Task: estimate the r²SCAN result for Zr substituting for Ti (next to 1 C and 5 N) in Hf3Ti3C2N4 [Cm] (1 in 9).
Answer: average DOS within approximately ±0.4 eV of the Fermi level 0.288 states/eV per atom

Q: What does HSE06 give for the (110) surface of Ba2 Te3 [#109] (slab thickness = 4.7 Å)?
A: The calculated E_gap is 1.97 eV.